With r2SCAN with semicore states, we obtain for an In atom (bonded to 5 O at 2.10 to 2.17 Å) in amorphous In-Zn oxide (In:Zn = 2:1) (defect-free, quenched sample 5) (remark: such values missed their lab check, which had only other elements; a learned potential made the glass; the sign means little, as η is near 1) a C_Q(¹¹⁵In) of 234 MHz.

Calculations on an In atom (with a share of the trapped electrons; neighbours O at 2.10, 2.18, 2.26, 2.26 and 2.33 Å; nearest metal In at 3.13 Å; 1.9 Å from the defect) at an O vacancy (charge 0; the missing O was bonded to 4 In; nearest metals In at 1.8 Å, In at 1.9 Å, In at 2.4 Å, In at 2.5 Å and Ga at 3.5 Å) in amorphous ternary oxide containing indium and gallium in a mole ratio of 2 to 1 with HSE06 on r2SCAN geometries (remark: such values missed their lab check, which had only other elements; a learned potential made the glass; the sign means little, as η is near 1) yield a C_Q(¹¹⁵In) of 195 MHz and a quadrupolar asymmetry parameter η$_{Q}$ of 0.87.

With LAK on r2SCAN geometries, we obtain for an In atom (bonded to 5 O at 2.05 to 2.21 Å) in amorphous ternary oxide containing indium and zinc in a mole ratio of 5 to 1 (pristine structure from quench run 5) (remark: such values missed their lab check, which had only other elements; a learned potential made the glass) a C_Q(¹¹⁵In) of -69 MHz.

With LAK on r2SCAN geometries, we obtain for an In atom (bonded to 5 O at 1.98 to 2.47 Å) in amorphous In-Ga-Zn oxide (In:Ga:Zn = 2:3:1) (defect-free, quenched sample 6) (remark: such values missed their lab check, which had only other elements; a learned potential made the glass) a C_Q(¹¹⁵In) of -399 MHz.

Calculations on an In atom (bonded to 6 O; 2.63 Å from the defect) at interstitial H (charge -1; as a hydroxyl; nearest metals Zn at 2.2 Å, In at 2.4 Å, In at 2.6 Å, Zn at 2.7 Å and Zn at 2.8 Å) in amorphous 2:1:3 indium-gallium-zinc oxide with LAK on r2SCAN geometries (remark: such values missed their lab check, which had only other elements; a learned potential made the glass; it may ionize in a larger cell; metals trap two of the electrons, and in HSE06 such forms are almost never as stable as charge +1) yield a C_Q(¹¹⁵In) of -214 MHz.

With LAK on r2SCAN geometries, we obtain for an In atom (bonded to 5 O; 3.91 Å from the defect) at an O vacancy holding two H (charge 0; as two H on metals; the missing O was bonded to 1 In, 1 Ga and 1 Zn; nearest metals Ga at 1.8 Å, Zn at 1.9 Å, In at 2.2 Å, Ga at 3.2 Å and Ga at 3.5 Å) in amorphous 3:2:1 indium-gallium-zinc oxide (remark: such values missed their lab check, which had only other elements; a learned potential made the glass) a C_Q(¹¹⁵In) of -152 MHz.

Calculations on an In atom (bonded to 6 O; 3.41 Å from the defect) at an O vacancy with one H 2.7 Å away (charge -1; as H on metal; the missing O was bonded to 1 Ga and 2 Zn; the metals nearest to the vacant site are Ga at 1.4 Å, Zn at 1.8 Å, Ga at 2.9 Å, Zn at 3.4 Å and Ga at 3.7 Å) in low-density a-InGaZnO$_{4}$ model with ρ = 5.53 g·cm⁻³ with HSE06 on r2SCAN geometries (remark: such values missed their lab check, which had only other elements; a learned potential made the glass; metals trap two of the electrons, and in HSE06 such forms are almost never as stable as charge +1) yield a C_Q(¹¹⁵In) of 146 MHz.

With LAK on r2SCAN geometries, we obtain for an In atom (bonded to 5 O; 3.36 Å from the defect) at interstitial H (charge +1; as a hydroxyl; nearest metals Zn at 2.5 Å, In at 2.7 Å, In at 2.8 Å, In at 2.8 Å and In at 3.4 Å) in amorphous 10:1:1 indium-gallium-zinc oxide (remark: such values missed their lab check, which had only other elements; a learned potential made the glass) a C_Q(¹¹⁵In) of 236 MHz.

Calculations on an In atom (bonded to 5 O; to 4 O without the defect; 2.92 Å from the defect) at interstitial H (charge -1; as a hydroxyl; nearest metals Ga at 2.3 Å, Zn at 2.4 Å, In at 2.9 Å, Zn at 3.1 Å and In at 3.3 Å) in amorphous In-Ga-Zn oxide (In:Ga:Zn = 2:1:2) with HSE06 on r2SCAN geometries (remark: such values missed their lab check, which had only other elements; a learned potential made the glass; the structure isn't a minimum in HSE06; metals trap two of the electrons, and in HSE06 such forms are almost never as stable as charge +1; includes a lasting rearrangement of the glass; the sign means little, as η is near 1) yield a C_Q(¹¹⁵In) of -311 MHz.

With LAK on r2SCAN geometries, we obtain for an In atom (bonded to 5 O at 2.08 to 2.20 Å) in a-In$_{2}$O$_{3}$ (pristine structure from quench run 6) (remark: such values missed their lab check, which had only other elements; a learned potential made the glass) a C_Q(¹¹⁵In) of 258 MHz.